When IrRhLa4Te2 (space group P2/m, #10) is calculated with r2SCAN+rVV10, the volume is 29.9 Å³ per atom.
When Zn5Au12Ca2 (space group R-3m, #166) is calculated with r2SCAN, the volume is 18.4 Å³ per atom.
When Y2Se2S (space group C2/m, #12) is calculated with r2SCAN+rVV10, the volume is 28.1 Å³ per atom.
We ran r2SCAN on CePbBa2O6 (space group P2_1/c, #14) and found that its volume is 16.4 Å³ per atom.